Q: What does rev-vdW-DF2 give for an ordered monolayer of the alkyne C10H18 (R-C≡CH → RCC* + ½ H2, R = octyl) on adsorbate-free Ir(111) surface (5.24 molecules/nm², 1 per cell)?
A: The total number of gauche linkages in the tails is 0 per cell, the average number of molecule–surface bonds is 4 per molecule and the average C–Ir bond length (molecule–surface) is 2.08 Å.

Q: What does rev-vdW-DF2 give for an ordered monolayer of the sulfonic acid C8H18O3S (R-SO3H → RSO3* + H*, R = octyl, H* on a surface anion) on unpassivated (110) face of rutile-structured SnO<sub>2</sub> (2.33 molecules/nm², 1 per cell) (remark: sensitive to the slab's thickness)?
A: The total number of gauche linkages in the tails is 0 per cell, the average number of molecule–surface bonds is 2 per molecule and the average O–Sn bond length (molecule–surface) is 2.17 Å.